Calculated properties

rev-vdW-DF2 predicts that HBr adsorbed on Si-terminated C54-TiSi2(111) precovered with 18.4 Si per nm² (1.36 nm² cell) (remark: the surface itself rearranges; the layer rearranges into a lower form than its reference; an adsorbed state may be short-lived; the layer is metastable) has a d_Br–H of the adsorbed species of 1.51 Å.